Simulation summary

* SiF3I adsorbed on Ni/Si-terminated NiSi(010) (axes b < a < c): rev-vdW-DF2 (remark: this method missed its lab check) adsorption energy E_ads (negative = bound) -0.40 eV, formation energy with HF(g), SiH4(g), HI(g) and H2(g) as reference species -4.83 eV